Task: estimate the HSE03 result for CuCo5 (space group Cmmm, #65) (+2.25% isotropic strain within the (100) plane).
Answer: total magnetic moment per atom 1.61 μB per atom

Q: What does GGA-PBEsol give for CaLi2Al (space group P6_3/mmc, #194)?
A: The electronic DOS in a window of about ±0.2 eV centered on the Fermi energy is 0.553 states/eV per atom.

Task: estimate the GGA-PBEsol result for Os4Ni5 (space group I4/mmm, #139).
Answer: electronic DOS in a window of about ±0.2 eV centered on the Fermi energy 1.208 states/eV per atom, G_Hill 141.3 GPa, E_VRH 366.5 GPa, single-crystal elastic constant C11 508.6 GPa, single-crystal elastic constant C12 145.7 GPa and single-crystal elastic constant C13 228.8 GPa

Q: What does GGA-PBEsol give for FePt6Ni (space group P4/mmm, #123) (+4.5% isotropic strain within the (001) plane) (remark: doubtful)?
A: The strain energy Es is 42.08 meV per atom.

Task: estimate the r²SCAN+D3(BJ) result for C6F6 (space group P2_1/c, #14).
Answer: mass density 2.170 g/cm³, avg. NN distance rNN 1.329 angstrom, length of lattice vector a 5.918 angstrom, lattice constant b 4.624 angstrom, c-axis length 10.51 angstrom and angle between the a and c axes of the conventional cell 98.26 °
Measurements on C6F6 (phase not stated) find a density of 2.7 g/cm³.

Q: What does rSCAN give for tetragonal lanthanum vanadate (space group I4_1/amd, #141)?
A: The CBM effective mass is 1.24 m₀.

Q: What does r²SCAN+D3(BJ) give for C26H8Br2F14N2O4 (space group P-1, #2) (P = 2 GPa) (remark: doubtful)?
A: The direction-averaged hole mass mh (harmonic mean) is 4.838 m₀.

Task: estimate the SCAN result for BeSnPSb (space group Cc, #9) (using the BeSnPAs cell parameters).
Answer: electronic DOS in a window of about ±0.2 eV centered on the Fermi energy 0.015 states/eV per atom